Formula	Symmetry	Case	Theory	Remark	E_surf [J/m^2]
epsilon-CoSi	-	(001) surface, t_film = 8.9 Å	CHGNet 0.3.0 (machine-learned potential)	-	0.9
WMoC	Pna21	(010) surface, 6.1 Å film	DFT-PBE	-	3.1
SnHfS3	Pnma, orthorhombic	(010) surface, t_film = 7.4 Å	DFT-PBEsol	doubtful: it includes the strain energy of another functional's geometry	0.7
IrMn	P4/mmm, tetragonal	(110) surface, t_film = 3.7 Å	DFT-PBE	doubtful: it includes the strain energy of another functional's geometry	2.9